Computed values

DFT-r2SCAN run on orthorhombic ordered Ge0.125Si0.875O2 (space group Immm) finished: energy of the self-trapped electron level below the conduction band edge = 2.62 eV, self-trapping energy of the electron polaron = 0.89 eV, EST (electron localised on a metal or metalloid) = 0.89 eV
r2SCAN+rVV10 run on beta-cadmium indium selenide (space group I-4) finished: calculated density = 5.45 g/cm^3, formation energy with respect to competing phases = -25 meV atom⁻¹, cohesive energy per atom = 3.19 eV/atom; vs experimental value: density = 5.54 g/cm³ (β)
r2SCAN with spin-orbit coupling, ΔSCF scaled to measurement run on trigonal lanthanum gallium zirconium oxide La3Ga5ZrO14 (space group P321) finished: A-band excitation energy of Bi(III) = 4.296 eV
r2SCAN+rVV10 run on monoclinic ordered AgInTe0.5Se1.5 (001) (space group C2) (remark: from the mean of two faces 0.3 eV apart) finished: semi-local DFT electron affinity (EA) = 4.97 eV, ionization energy (IE) calculated with a semilocal XC functional = 5.45 eV
the study of adsorption in HSE06 (starting from r2SCAN's structures) run on monoclinic zinc titanium niobium oxide ZnTiNb2O8 (010) (space group C2/c), slab: large finished: adsorption energy E_ads of OH calculated with the HSE06 hybrid functional = 1.999 eV
r2SCAN+rVV10 run on monoclinic NbOBr2Cl (space group C2) finished: E_form = -1.7 eV/atom
the study of a defect (r2SCAN+rVV10, against HSE06's band edges) run on orthorhombic CuGaTeSe (space group I2_12_12_1), Mo on the Cu site (Mo_Cu) finished: ΔHf of the defect at EF = E_VBM + Eg/2 in its most favorable growth limit = 3.21 eV
DFT-r2SCAN run on tetragonal YB2C2 (112) (space group P4/mbm) finished: vacuum work function = 2.6 eV
r2SCAN+rVV10 run on rhombohedral lead tin telluride PbSnTe2 (space group R-3m) finished: calculated density = 7.28 g/cm^3, formation energy with respect to competing phases = 5 meV atom⁻¹, cohesive energy per atom = 3.25 eV/atom
r2SCAN, against HSE06's band edges run on tetragonal copper aluminum telluride (space group I-42d), Bi on the Te site (Bi_Te) finished: acceptor transition level relative to the valence band maximum = 0.81 eV, deepest defect energy level (above the VBM or below the CBM, whichever is closer) = 0.81 eV
DFT-r2SCAN run on orthorhombic LaCo2GeC (112) (space group Cmcm) finished: r²SCAN adsorption energy of H = -1.027 eV, CO adsorption energy using the regularized-restored SCAN (r²SCAN) functional = -2.69 eV, E_ads(H) − E_ads(CO) (r²SCAN) = 1.66 eV
DFT-r2SCAN run on tetragonal barium magnesium germanide BaMg4Ge2 (space group P4_2/mnm) finished: modulus of rigidity (G) = 31 GPa, Young's modulus of elasticity = 76 GPa